Calculated properties

We ran r2SCAN on the point defect Cd_Ag in chalcopyrite AgGaSe2 (I-42d) (on 1 of 10 sublattice sites) and found that its lattice constant a is 6.021 Å, its lattice constant c is 11.12 Å, its mean distance from the doped site to its 4 nearest neighbours is 2.681 Å and its change in volume per atom is 1.304 %.

We ran optB88-vdW on the point defect I_Te (next to 1 Mo and 2 Ta) in triclinic TaMo3Se6Te2 (P1) (on 1 of 4 sublattice sites) and found that its density of states within about 0.4 eV of the Fermi level is 0.242 states/eV per atom.

When the (100) face of tetragonal Cd5STe4 (I-4m2) (4.5 Å slab) is calculated with PBEsol, the surface energy is 0.25 J/m².

When triclinic Ti3Br2Cl4 (P1) is calculated with LDA (remark: doubtful), the mean electron effective mass is 1.08 electron masses.